1. K₂LiCrF₆ (space group #123): hybrid DFT (HSE06) band gap narrowing due to parallel spin alignment (HSE06) 0.69 eV, FM-state bandgap (HSE06) 3.20 eV
2. NaAl₂F₇ (space group #59): r2SCAN+rVV10 shear modulus 30.1 GPa, modulus of elasticity 77.8 GPa
3. KAlTiO₄ (space group #159): DFT (r2SCAN) cell volume per atom 16 Å^3/atom
4. Ba₃Sn₂O₅(OH)₄ (space group #12): r2SCAN+rVV10 crystal density 6.15 g/cc, E_coh per atom 4.81 eV per atom
5. NaGeB3 (space group R-3m): DFT (r2SCAN) calculated E_gap 2.8 eV
6. Heusler Fe₂MnGe: DFT (r2SCAN) cell volume per atom 12 Å^3/atom
7. Ca₂MgPd₂ (space group #71): DFT (r2SCAN) crystal density 4.65 g/cc, ΔE vs. competing phases -24 meV/atom, E_coh per atom 3.47 eV per atom, DOS at the Fermi level 0.41 per eV per atom
8. bismuth oxytelluride (Bi₂O₂Te) (space group #139): QSGW minimum direct band gap (QSGW) 1.82 eV
9. Ni₂Mn₃O₈ (space group #12): DFT (PBE) cell volume per atom 10 Å^3/atom
10. KTiF₄ (space group #11): r2SCAN+U net magnetization 0.0 Bohr magnetons per atom
11. Cs₂CoO₃ (space group #12): DFT (r2SCAN) heat of formation -1.4 eV per atom
12. Pb₃PdO₄ (space group #99): HSE06+D3 calculated direct gap Eg^dir 1.92 eV, crystal density 9.17 g/cc, ΔE vs. competing phases 79 meV/atom
13. LaNiPdP₂ (space group #119), without spin polarization: DFT (r2SCAN) cell volume per atom 17 Å^3/atom
14. Rb₂PdSb₂ (space group #63), without spin polarization: r2SCAN+rVV10 heat of formation -0.6 eV per atom
15. TiMnGa (space group #194): DFT (PBE) heat of formation -0.3 eV per atom
16. La₉Co (space group #164): DFT (r2SCAN) net magnetization 0.2 Bohr magnetons per atom
17. Ba₂Ag₄HgAl₅ (space group #38): DFT (r2SCAN) net magnetization 0.0 Bohr magnetons per atom
18. AgAl3Te5 (space group Cm): hybrid DFT (HSE06) heat of formation -0.5 eV per atom
19. Sr₂YbRuO₆ (space group #14): a test of r2SCAN's magnetic order (no splitting calculated) mean altermagnetic spin-splitting energy calculated with the HSE06 hybrid functional 0.000 eV
20. Sr₂EuTaO₆ (space group #148): DFT (r2SCAN) (remark: the magnetic order is undecided) net magnetization 0.6 Bohr magnetons per atom
21. CsAu2Al2 (space group I4/mmm): DFT (PBE) crystal density 6.36 g/cc, ΔE vs. competing phases 96 meV/atom, E_coh per atom 3.03 eV per atom, DOS at the Fermi level 0.57 per eV per atom
22. IrTeBr (space group #11): hybrid DFT (HSE06) calculated E_gap 1.5 eV
23. LiTlS (space group #198): DFT (r2SCAN) crystal density 5.69 g/cc, ΔE vs. competing phases 80 meV/atom, E_coh per atom 3.10 eV per atom
24. ordered GaSb₀.₅As₀.₅ (space group #122): r2SCANh cell volume per atom 25 Å^3/atom
25. Rb2Ag2ZrS4 (space group C222): r2SCAN+rVV10 cell volume per atom 27 Å^3/atom
26. LiYScIr (space group #216): DFT (r2SCAN) cell volume per atom 19 Å^3/atom
27. Cs₄Sn₃Br₁₂ (space group #166): r2SCAN+rVV10 heat of formation -1.4 eV per atom
28. Ca₂AuZnGe₂ (space group #26): DFT (PBE) cell volume per atom 23 Å^3/atom
29. Fe₇Co₄Si₅ (space group #38): DFT (r2SCAN) cell volume per atom 11 Å^3/atom
30. Mn3V7O10 (space group P2/m): r2SCAN+rVV10 heat of formation -2.2 eV per atom
31. Ba₅Fe₁₁O₂₀(BO₃) (space group #1): DFT (r2SCAN) maximum on-site magnetic moment 3.82 μB, μ0M 0.10 T, energy of the lowest non-ferromagnetic order relative to the ferromagnetic state -422 meV per magnetic atom
32. monoclinic Cu₂SiS₃: HSEsol heat of formation -0.6 eV per atom